Calculated properties

Task: estimate the HSE12 result for Se replacing S (Se$_{S}$) (next to 2 Cu and 2 Zr) in a sheet of Cu$_{2}$ZrS$_{3}$ (1 in 18).
Answer: calculated widest gap near the Fermi level 1.883 eV and calculated gap between filled and empty levels 1.883 eV